First-principles data

[PBEsol+DMFT] SnLiTi2 (Cmmm): largest lasting moment of a d shell in the paramagnet = 0.432 μB, largest instantaneous moment of a d shell = 1.733 μB, mass enhancement of the quasiparticles = 1.410